| crystal | symmetry | functional | result |
|---|---|---|---|
| BiAuTe₂ | #166 | PET-OMat-S (machine-learned potential) | shear modulus (Hill average) 9.19 GPa; Young's modulus (Hill average) 25.36 GPa; elastic constant C11 39.51 GPa; elastic constant C12 20.81 GPa; elastic constant C13 36.03 GPa; elastic constant C33 103.1 GPa |
| K₄SeSO₆ | #156 | SevenNet-0 (machine-learned potential) | shear modulus (Hill average) 5.21 GPa; Young's modulus (Hill average) 14.61 GPa; highest zone-centre vibration of the computed cell 895.0 cm⁻¹; Poisson's ratio (Hill average) 0.401; longitudinal speed of sound in a polycrystal 3.509 km/s; transverse speed of sound in a polycrystal 1.424 km/s |